formula & system & method & remark & result \\
\hline
reaction Rh(acac)(cod)* → Rh(cyclo[CH2CH2CHCHCH2CHCHCH])(acac)* + H* on Rh(111) precovered with 1.3 acac per nm² & 1.57 nm² cell, acac: acetylacetonate, cod: 1,5-cyclooctadiene & rev-vdW-DF2 & this method missed its lab check on clean surfaces' barriers; any barrier to entering the layer is left out & energy of the transition state relative to the gas-phase reactant -1.57 eV \\
the reaction HCl* → Cl* + H* on Si-terminated tetragonal MoSi2(112) precovered with 9.7 F per nm² & 1.24 nm² cell & rev-vdW-DF2 & this method missed its lab check on clean surfaces' barriers; the surface itself rearranges; may include a further rebuilding of the surface; any barrier to entering the layer is left out & energy of the transition state relative to the gas-phase reactant 0.27 eV \\
Al(CH3)3* dissociation to Al(CH3)2* + CH3* on Sc-precovered Al3Sc(111) (Al/Sc termination, 10.3 Sc adatoms nm⁻²) & 1.16 nm² cell & RPBE//rev-vdW-DF2 & the barrier may be too high, as the path starts above the reactants' lowest state & energy of the transition state relative to the gas-phase reactant -1.01 eV; energy of the transition state less that on the clean surface, both relative to the gas -1.12 eV \\
the reaction MoO2Br2* → MoOBr2* + O* on Mo(110) precovered with 6.2 O per nm² & 1.12 nm² cell & optB88-vdW//rev-vdW-DF2 & the same calculation in rev-vdW-DF2 missed its lab check on clean surfaces' barriers; the layer rearranges into a higher form than its reference, and a lower one may exist & energy of the transition state relative to the gas-phase reactant -3.57 eV; energy of the transition state less that on the clean surface, both relative to the gas 1.46 eV \\
the reaction CH3CH2OH* → CH2CH2OH* + H* on Ir(111) precovered with 11.6 F per nm² & 1.03 nm² cell & rev-vdW-DF2 & this method missed its lab check on clean surfaces' barriers; any barrier to entering the layer is left out & energy of the transition state relative to the gas-phase reactant -1.66 eV \\
the reaction NH3* → NH2* + H* on Ru(0001) precovered with 0.6 cymene per nm² & 1.59 nm² cell, cymene: p-cymene & rev-vdW-DF2 & this method missed its lab check on clean surfaces' barriers; any barrier to entering the layer is left out & energy of the transition state relative to the gas-phase reactant 0.24 eV \\
the reaction AlH2(iPr-amd)* → AlH(iPr-amd)* + H* on Al-terminated θ-CuAl2(001) & iPr-amd: N,N'-diisopropylacetamidinate & RPBE//rev-vdW-DF2 & the top lies below the separated reactants or products & energy of the transition state relative to the gas-phase reactant -0.34 eV \\
fragmentation of surface-bound SiCl3N(C(CH3)(NCH(CH3)2))(CH(CH3)2) into the adsorbates N,N'-diisopropylacetamidinate and SiCl3 on the nickel/silicon-terminated (111) face of NiSi & iPr-amd: N,N'-diisopropylacetamidinate & optB88-vdW//rev-vdW-DF2 & the same calculation in rev-vdW-DF2 missed its lab check; only an estimate, as no saddle converged & energy of the transition state relative to the gas-phase reactant -0.05 eV \\
the reaction SiCl3CH3* → CH3* + SiCl3* on Si-terminated tetragonal WSi2(112) & - & RPBE//rev-vdW-DF2 & only an estimate, as no saddle converged & energy of the transition state relative to the gas-phase reactant 2.34 eV \\
SiBr2(ads) → SiBr(ads) + Br(ads) on TiSi2(111) (C54 phase, Si termination, Si precoverage 17.6 nm⁻²) & 1.36 nm² cell & optB88-vdW//rev-vdW-DF2 & the same calculation in rev-vdW-DF2 missed its lab check on clean surfaces' barriers; the layer has a lower arrangement that the search missed; the barrier may be far too high, as the path may not begin at the reactant's lowest pose; the surface itself rearranges; the layer rearranges into a lower form than its reference; the search may have missed a lower arrangement of the layer & energy of the transition state relative to the gas-phase reactant -2.48 eV \\
Cl atom transfer from adsorbed SiHCl3 to the Si-terminated Mo5Si3(110) surface, leaving SiHCl2* & - & RPBE//rev-vdW-DF2 & - & energy of the transition state relative to the gas-phase reactant 1.05 eV \\
AlF2I* → AlF2* + I* on Al/Ir-terminated IrAl(110) & - & RPBE//rev-vdW-DF2 & DFT didn't follow the whole path & energy of the transition state relative to the gas-phase reactant -1.67 eV \\